## Ge(100)-(2×1), with one F on each dimer atom, etch step (*Ge)GeF3 + HF(g) → *GeH + GeF4(g) (HF breaking the last Ge-Ge back bond; once the site has reacted with 2 F2), 1.28 nm² cell
RPBE//r²SCAN+rVV10 results
remark: not checked against measurements; may include the relief of strain in an etched pit; the by-product is still bonded
final-state energy relative to the separated reactants (products still adsorbed): 0.60 eV
desorption energy of the gas-phase product: -1.13 eV

## surface reaction CpH(ads) → Cp(ads) + H(ads) on NiSi(111) with Ni/Si termination
RPBE//rev-vdW-DF2 results
remark: not checked against measurements
reaction energy E_rxn, non-interacting separate adsorbates: -0.32 eV

## β-Si3N4(0001) bearing 6.0 NH2 groups and 6.0 NH groups per nm², reaction N-H* + ZrCl4 → N-ZrCl3* + HCl (first ligand exchange), 1.50 nm² supercell
rev-vdW-DF2//r²SCAN+rVV10 results
remark: not checked against measurements
reaction energy from separated reactants to separated products: -0.06 eV
reaction energy at the most stable site found, from separated reactants to separated products: -0.56 eV
reaction energy excluding product desorption (separated reactants to adsorbed products): -0.44 eV
product desorption energy: 0.39 eV

## CH2CCCHCHCHCO* → CH2CCCHCHCHC* + O* on Rh(211)
rev-vdW-DF2 results
remark: not checked against measurements
reaction energy E_rxn, non-interacting separate adsorbates: -0.46 eV

## AlN(10-10) at zero adsorbate coverage, etch step *NH2 + *NH → *N + NH3(g) (NH3 forming from NH2 and a neighbouring NH; once the site has reacted with 3 HF), 0.93 nm² supercell
ωB97M-V//r²SCAN+rVV10 results
remark: not checked against measurements; the initial surface may have a lower form
energy of reaction with the products at infinite separation: 4.92 eV
reaction energy with the adsorbed products as the final state: 2.81 eV

## reaction Mo(N(CH3)2)3(NH2)* → Mo(N(CH3)2)3* + NH2* on Mo/N-terminated β-Mo2N(001)
RPBE//rev-vdW-DF2 results
remark: this method puts whole depositions too far uphill
reaction energy E_rxn, non-interacting separate adsorbates: -0.63 eV

## clean (110) surface of molybdenum, reaction MoCl5 → MoCl4* + Cl* at a full inhibitor layer of butanoic acid (bound by nPrCOOH → C4H7O* + O* + ½ H2; 3.9 per nm²), surface cell area 1.54 nm²
optB88-vdW//r²SCAN+rVV10 results
remark: not checked against measurements; other bonds change too; the inhibitors move aside, over an unknown barrier
reaction energy before product desorption, relative to the separated reactants: -1.30 eV

## the reaction CHNH* → CNH* + H* on Si-terminated hexagonal MoSi2(10-11)
rev-vdW-DF2 results
remark: not checked against measurements
reaction energy E_rxn, non-interacting separate adsorbates: 0.39 eV

## hydroxylated monoclinic ZrO2(-111) surface with a bridging OH density of 4.5 nm⁻², reaction O-H* + BCl3 → O-BCl2* + HCl (first ligand exchange), 1.33 nm² supercell
r²SCAN+rVV10 results
remark: not checked against measurements; other bonds change too
reaction energy from separated reactants to separated products: -2.45 eV
reaction energy excluding product desorption (separated reactants to adsorbed products): -2.98 eV
product desorption energy: 0.53 eV

## otherwise H-covered (0001) surface of 4H-SiC, reaction SiHCl3(g) → SiHCl2* + Cl* (dissociative adsorption) at two neighbouring top atoms (bare Si and bare Si), 0.98 nm² supercell
HSE06-D3(BJ)//r²SCAN+rVV10 results
remark: not checked against measurements; its electronic state is in doubt
energy of reaction, from isolated reactants to product: -3.39 eV

## NH3 + Cl → NH2 + HCl reaction with all species adsorbed on Al/Rh-terminated RhAl(110)
rev-vdW-DF2 results
remark: not checked against measurements
reaction energy E_rxn, non-interacting separate adsorbates: 1.39 eV

## a-SiO2 with a surface OH coverage of 4.1 per nm², reaction Ru(acac)2(CO)2 → Ru(acac)2(CO)* + CO (Ru(acac)2(CO)2 = bis(acetylacetonato)dicarbonylruthenium) at a full inhibitor layer of acetic acid (bound by AcOH + OH* → C2H3O2* + H2O; 3.4 per nm²), surface cell area 1.45 nm²
rev-vdW-DF2//r²SCAN+rVV10 results
remark: not checked against measurements; one patch of a glass that a learned potential made; the separated products may be too high; the slab has a lower form
reaction energy from the separated reactants to the separated products: 1.57 eV

## clean (100)-oriented TiN surface, reaction RuO4 → RuO3* + O* at a full inhibitor layer of isopropanol (bound by iPrOH → C3H7O* + ½ H2; 5.0 per nm²), less one molecule per cell,, surface cell area 1.78 nm²
r²SCAN+rVV10 results
remark: not checked against measurements; its electronic state is in doubt; other bonds change too
reaction energy before product desorption, relative to the separated reactants: -8.40 eV

## a-HfO2 with a surface OH coverage of 6.7 per nm², reaction [C2H5O]* + HfCp(NMe2)3 → NMe2* + [C2H5O]Hf(C5H5)(NMe2)2 (HfCp(NMe2)3 = (cyclopentadienyl)tris(dimethylamido)hafnium) at a full inhibitor layer of ethanol (bound by EtOH + OH* → C2H5O* + H2O; 5.9 per nm²), surface cell area 1.19 nm²
optB88-vdW//r²SCAN+rVV10 results
remark: not checked against measurements; in the adsorbed product the ligand only bridges to the surface; one patch of a glass that a learned potential made
reaction energy before product desorption, relative to the separated reactants: 1.68 eV

## H-terminated Si(001)-(2×1) under +1.5% in-plane strain, reaction H* + H* → H2(g) (recombinative desorption; both atoms leave one Si atom) with both atoms from the first of two neighbouring top atoms that aren't dimerised (SiH-H and SiH-H), 2.44 nm² supercell
rev-vdW-DF2//r²SCAN+rVV10 results
remark: not checked against measurements
E_rxn to fully separated products: 1.56 eV
ΔE(ads. products), pre-desorption reaction energy: 1.72 eV

## the reaction CH2CH* → CH2* + CH* on Ir(111)
rev-vdW-DF2 results
remark: not checked against measurements
reaction energy E_rxn, non-interacting separate adsorbates: -0.24 eV

## clean (110) surface of tungsten, reaction [C5H4N]* + Hf(MeCp)2Me(OMe) → Me* + [C5H4N]Hf(MeCp)2(OMe)* (Hf(MeCp)2Me(OMe) = methoxo(methyl)bis(methylcyclopentadienyl)hafnium) at a full inhibitor layer of pyridine (bound by pyridine → C5H4N* + ½ H2; 4.7 per nm²), less one molecule per cell,, surface cell area 1.48 nm²
r²SCAN+rVV10 results
remark: not checked against measurements
reaction energy before product desorption, relative to the separated reactants: -0.61 eV

## a-Hf2Si2O5N2, reaction Si-N + NH3 → Si-NH2 + H-N of one molecule with one Si-N bond, one representative bond, length 1.72 Å, reacting Si center with 2 O and 2 N neighbors, departing N with 3 Si at 109° and 128° relative to the bond
r²SCAN+rVV10 results
remark: this method missed its lab check on reaction energies; a learned potential made the glass; other bonds change too; the search is unsure in glasses with a metal; the attacked bond doesn't fully break
product-state energy with the free molecule plus empty glass as the zero of energy (negative = more stable): 1.38 eV

## the reaction CH3I* → CH3* + I* on Si-terminated C54-TiSi2(111)
RPBE//rev-vdW-DF2 results
remark: not checked against measurements
reaction energy E_rxn, non-interacting separate adsorbates: -1.10 eV

## Ru(0001) with 4.0 F per nm² on its terrace, etch step *RuF3 + *F → RuF4(g) (the Ru is an adatom, and takes F from the terrace), 1.01 nm² cell
rev-vdW-DF2//r²SCAN+rVV10 results
remark: not checked against measurements; the open-shell product is less sure
energy of reaction with the products at infinite separation: 4.40 eV

## cyclo[C(CH2CH3)(SiI3)CHCHCHCH](ads) → cyclo[C(CH2CH3)(SiI2)CHCHCHCH](ads) + I(ads) on the mixed Ru/Si-terminated (110) surface of CsCl-structured RuSi
optB88-vdW//rev-vdW-DF2 results
remark: not checked against measurements
reaction energy E_rxn, non-interacting separate adsorbates: -1.97 eV

## reaction Al(CH3CH(CH2)CH3)(EtCp)* → Al(EtCp)* + CH3CH(CH2)CH3* on Al/Ir-terminated IrAl(110)
optB88-vdW//rev-vdW-DF2 results
remark: this method puts whole depositions too far uphill
reaction energy E_rxn, non-interacting separate adsorbates: 0.06 eV

## elementary step TiF4* + AlI2* → AlFI2* + TiF3* on the Al-terminated (110) surface of γ-TiAl
RPBE//rev-vdW-DF2 results
remark: this method puts whole depositions too far uphill; may include the slab's own magnetism
reaction energy E_rxn, non-interacting separate adsorbates: 0.49 eV

## reaction Sc(Me-amd)Cp2* → Sc(cyclo[CCHCHCHCH])(Me-amd)(Cp)* + H* on Al/Sc-terminated Al3Sc(111), Me-amd: N,N'-dimethylacetamidinate
r²SCAN+rVV10//rev-vdW-DF2 results
remark: this method puts whole depositions too far uphill
reaction energy E_rxn, non-interacting separate adsorbates: -1.16 eV

## amorphous MoO3 slab with a surface OH density of 4.1 per nm², modeling the native oxide on molybdenum, reaction C3H9OSi* + H* → C3H10OSi at a full inhibitor layer of (dimethylamino)trimethylsilane (bound by SiMe3(NMe2) + H* → SiC3H9* + C2H7N; 2.7 per nm²), surface cell area 1.46 nm²
optB88-vdW//r²SCAN+rVV10 results
remark: r2SCAN+rVV10 missed its lab check on layers' densities and losses; one patch of a glass that a learned potential made
energy of reaction to the adsorbed products: 0.49 eV
E_rxn, separated final state: 1.21 eV
by-product desorption energy: 0.72 eV

## reaction Ir(EtCp)(cod)* → Ir(cyclo[CCH2CH2CHCHCH2CH2CH])(EtCp)* + H* on Si-terminated IrSi(011) (axes b < a < c), cod: 1,5-cyclooctadiene
r²SCAN+rVV10//rev-vdW-DF2 results
remark: this method puts whole depositions too far uphill
reaction energy E_rxn, non-interacting separate adsorbates: -1.21 eV

## clean (111) surface of copper, reaction Ru(EtCp)(dmpd) → C14H19Ru* + H* (by C-H scission; Ru(EtCp)(dmpd) = (2,4-dimethylpentadienyl)(ethylcyclopentadienyl)ruthenium), surface cell area 0.88 nm²
RPBE//r²SCAN+rVV10 results
remark: not checked against measurements
reaction energy before product desorption, relative to the separated reactants: 1.67 eV

## a-TiO2 with a surface OH coverage of 4.1 per nm², reaction [C4H9S]* + MoCl5 → Cl* + [C4H9S]MoCl4 at a full inhibitor layer of butanethiol (bound by BuSH + OH* → C4H9S* + H2O; 2.7 per nm²), less one molecule per cell,, surface cell area 1.46 nm²
rev-vdW-DF2//r²SCAN+rVV10 results
remark: not checked against measurements; in the adsorbed product the ligand only bridges to the surface; one patch of a glass that a learned potential made
reaction energy before product desorption, relative to the separated reactants: -1.23 eV

## HF(a) → F(a) + H(a) dissociation step on the Si-terminated NiSi2(111) facet
optB88-vdW//rev-vdW-DF2 results
remark: not checked against measurements
reaction energy E_rxn, non-interacting separate adsorbates: -1.70 eV

## Co(0001) bearing 1.2 terrace Cl per nm², etch step *CoCl + *Cl → CoCl2(g) (the Co is an adatom, and takes Cl from the terrace), 0.84 nm² supercell
rev-vdW-DF2//r²SCAN+rVV10 results
remark: not checked against measurements; the open-shell product is less sure
energy of reaction with the products at infinite separation: 3.30 eV
E_des of the gaseous product: 3.23 eV

## NiAl(110), terrace coverage 1.1 Br/nm², etch step *AlBr + *Br → AlBr2(g) (the Al is an adatom, and takes Br from the terrace), 0.92 nm² supercell
RPBE//r²SCAN+rVV10 results
remark: not checked against measurements; the open-shell product is less sure
energy of reaction with the products at infinite separation: 1.90 eV
E_des of the gaseous product: 2.22 eV

## AlH(CH3)2I* → Al(CH3)2I* + H* on the Al-terminated Al3Ti(110) surface
optB88-vdW//rev-vdW-DF2 results
remark: this method puts whole depositions too far uphill; a bond is so stretched that an adsorbate may be little more than its pieces; an adsorbate has partly split
reaction energy E_rxn, non-interacting separate adsorbates: 0.13 eV